DFT results

Ti4SiC2Sb (P-6m2)
functional: DFT-r2SCAN
density of states within about 0.4 eV of the Fermi level: 0.501 states/eV per atom

rocksalt YSe, Te on the Se site (TeSe), 1-in-27 replacement
functional: r2SCAN+D3(BJ)-ATM
density of states within about 0.4 eV of the Fermi level: 0.449 states/eV per atom

Sr2MgGa3Al4 (C222), Si substituting for Ga (5-fold site), 1 in 9
functional: v2-sregTM
density of states within about 0.4 eV of the Fermi level: 0.282 states/eV per atom

Sc2Pd3Sn2 (R3m), neutral Sc vacancy defect (VSc) (11-fold site), 28-atom host supercell
functional: DFT-HSE06
density of states within about 0.4 eV of the Fermi level: 0.493 states/eV per atom

Fe3PtN (Pm-3m)
functional: TM
density of states within about 0.4 eV of the Fermi level: 0.790 states/eV per atom
spin polarisation near the Fermi level: -64.37 %
largest spin moment on one atom: 2.589 μB

Nb3Ir (Pm-3n)
functional: MS0
density of states within about 0.4 eV of the Fermi level: 0.712 states/eV per atom

Ta4Mo2ZnGa3 (Amm2)
functional: SG4
density of states within about 0.4 eV of the Fermi level: 0.327 states/eV per atom

Au5Ag (P4/mmm), neutral N interstitial, 24-atom cell
functional: DFT-r2SCAN
density of states within about 0.4 eV of the Fermi level: 0.309 states/eV per atom

SnZrNb2S8 (P3m1)
functional: rVV10
density of states within about 0.4 eV of the Fermi level: 0.376 states/eV per atom

Heusler FeCo2Ga, Zn on the Co site (ZnCo), 25% Zn-doped
functional: DFT-HSE06
density of states within about 0.4 eV of the Fermi level: 0.249 states/eV per atom
spin polarisation near the Fermi level: -20.39 %
net spin moment of the cell: 11.16 μB
largest spin moment on one atom: 3.245 μB

Sr2Pd4CuSn3 (P-4m2), In substituting for Pd (site 1 of 3), 1 in 16
functional: DFT-r2SCAN
density of states within about 0.4 eV of the Fermi level: 0.477 states/eV per atom

La3ScNi8 (Cm)
functional: DFT-PBEsol
density of states within about 0.4 eV of the Fermi level: 0.659 states/eV per atom

Ta2V3Ni (R-3m)
functional: OFR2
density of states within about 0.4 eV of the Fermi level: 1.135 states/eV per atom

WGe2 (Pnma)
functional: BEEF-vdW
density of states within about 0.4 eV of the Fermi level: 0.140 states/eV per atom

YMgZn11 (P1), two dopants in close proximity
functional: DFT-HSE06
density of states within about 0.4 eV of the Fermi level: 0.202 states/eV per atom

Sc4SbBi3 (P2/c)
functional: TM
density of states within about 0.4 eV of the Fermi level: 0.214 states/eV per atom

MgGa2Al2 (I4/mmm), neutral Mg vacancy, 45-atom cell
functional: HSE12s
density of states within about 0.4 eV of the Fermi level: 0.256 states/eV per atom

BaSr15 (P4/mmm), neutral Sr vacancy defect (VSr) (site 1 of 7), 32-atom host supercell
functional: DFT-PBEsol
density of states within about 0.4 eV of the Fermi level: 1.408 states/eV per atom

Nb2Mn3Pd (P63/mmc), Ag on the Pd site (AgPd), 1-in-6 replacement
functional: DFT-HSE06
remark: doubtful: the average over energy may be far from the value at the Fermi level itself, and can even change the other way
density of states within about 0.4 eV of the Fermi level: 0.645 states/eV per atom

Ti2AlC MAX phase, Pb on the Al site (PbAl), 25% Pb-doped
functional: DFT-HSE06
density of states within about 0.4 eV of the Fermi level: 0.263 states/eV per atom

Y2ZnAuAl4 (Pm)
functional: BEEF-vdW
density of states within about 0.4 eV of the Fermi level: 0.443 states/eV per atom

WRh3 (P63/mmc), Sn on the W site (SnW), 25% Sn-doped
functional: DFT-PBEsol
density of states within about 0.4 eV of the Fermi level: 0.740 states/eV per atom

La4Zn3Si5 (P-6m2), Al substituting for Zn (site 2 of 2), 1 in 9
functional: DFT-r2SCAN
density of states within about 0.4 eV of the Fermi level: 0.407 states/eV per atom

HfCoAl5 (P4/mmm), neutral Al vacancy defect (VAl) (11-fold site), 28-atom host supercell
functional: DFT-PBEsol
density of states within about 0.4 eV of the Fermi level: 0.357 states/eV per atom

Al (I4/mmm), V substituting for Al, 1 in 36
functional: LAK
density of states within about 0.4 eV of the Fermi level: 0.388 states/eV per atom

Ca3Pd4Al4 (I-42m), neutral Ca vacancy (site 2 of 2), 33-atom cell
functional: DFT-HSE06
density of states within about 0.4 eV of the Fermi level: 0.411 states/eV per atom

ScAuSn (P-62m)
functional: optB88-vdW
density of states within about 0.4 eV of the Fermi level: 0.567 states/eV per atom

WV3Se8, neutral Se vacancy defect (Va_Se) (site 3 of 4) in a sheet, 36-atom host supercell
functional: DFT-HSE06
density of states within about 0.4 eV of the Fermi level: 0.064 states/eV per atom
spin polarisation near the Fermi level: -61.85 %
net spin moment of the cell: 9 μB
largest spin moment on one atom: 1.279 μB

SnSi6CGe6 (Cm), As on the Ge site (AsGe) (site 6 of 6), 1-in-18 replacement
functional: GFN1-xTB (tight binding)
density of states within about 0.4 eV of the Fermi level: 0.106 states/eV per atom

Sc3RhPt3 (R-3), Zr substituting for Sc, 16.7% Zr
functional: HSE12s
density of states within about 0.4 eV of the Fermi level: 0.404 states/eV per atom

Sc3Co2Zn3 (P-62m), neutral Zn-on-Sc antisite, 24-atom cell
functional: DFT-PBEsol
density of states within about 0.4 eV of the Fermi level: 0.767 states/eV per atom

V3B2 (P4/mbm)
functional: OFR2
density of states within about 0.4 eV of the Fermi level: 0.390 states/eV per atom